DFT results

crystal  case  method  remark  result
initially bare Cu(111), after adsorbing 4.6 I per nm²  reaction HI(g) → I(surface) + 1/2 H2(g), 0.66 nm² cell  rev-vdW-DF2//r²SCAN+rVV10  r2SCAN+rVV10 missed its lab check  mean reaction energy (from zero up to this coverage) -1.72 eV
partially I-substituted Si(100)-(2×1):H (one H per dimer atom, 6.8 H nm⁻² exchanged for I)  reaction H(surface) + HI(g) → I(surface) + H2(g), surface unit cell of 1.18 nm²  HSE06//r²SCAN+rVV10  r2SCAN+rVV10 missed its lab check on metals  mean reaction energy (from zero up to this coverage) -0.50 eV; mean reaction energy (from 5.1 per nm² up to this coverage) -0.13 eV
amorphous HfO<sub>2</sub> with an initial OH density of 6.7 × 10¹⁴ cm⁻², after adsorbing 6.7 × 10¹⁴ HCl cm⁻²  reaction HCl(g) → HCl(surface, split or whole), surface unit cell of 1.20 nm²  (RPA+rSE)@PBEsol//r²SCAN+rVV10  not checked against measurements; a rebuilt layer, which a real surface needn't reach; one patch of a glass that a learned potential made; rSE may overbind here  mean reaction energy (from zero up to this coverage) -0.97 eV